formula & case & functional & remark & gallium-69 contact hyperfine constant [MHz] & anisotropic part (A∥ − a_iso)/2 of the ⁶⁹Ga hyperfine interaction [MHz] \\
\hline
GaN & Ag interstitial defect, charge +2, spin 1/2, about Cs symmetry, nucleus: Ga with 4 N at 1.88 to 2.03 Å and 1 Ag at 2.53 Å, 4.24 Å from the atom with the most spin, mean of 2 alike & hybrid DFT (HSE06) & the isotropic part lacks core polarization & -9.23 & 0.64 \\